triclinic C12H16Cl2CuN4O2 (P-1) by optPBE-vdW → calculated band gap 0.58 eV
orthorhombic NbAu5 (Cmmm), +2% biaxial strain in the (001) plane by HSE → density of states within about 0.2 eV of the Fermi level 0.541 states/eV per atom, energy relative to the unstrained cell 3.168 meV/atom, mean in-plane stress, positive in tension 1.393 GPa
CO2 phase III by HSE06+D3 → calculated smallest direct gap 8.760 eV, hole mass (harmonic mean over directions) 2.993 m_e
hexagonal V4GaC2As (P-6m2) by GGA-PBEsol → elastic constant C33 329.6 GPa, elastic constant C44 168.9 GPa, Poisson's ratio (Hill average) 0.233, longitudinal speed of sound in a polycrystal 7.495 km/s, transverse speed of sound in a polycrystal 4.423 km/s, elastic Debye temperature 645.0 K
cubic WNi7 (Fm-3m), +1.6% uniaxial strain along [111] by HSE → calculated band gap 0.00 eV
H6SeSBr2 (R3m), -0.5% biaxial strain in the (0001) plane by rev-vdW-DF2 → volume 15.7 Å³ per atom
Hf2VS2Se4 (P-3m1), +0.8% uniaxial strain along [0001] by r2SCAN+D3(BJ) → mean transverse strain -0.062 %
cubic MgTaRuAu (F-43m), on the lattice of MgTaRuIr by r²SCAN → mean distance to the nearest neighbour 2.701 Å, mean distance from the Au site to its 8 nearest neighbours 2.701 Å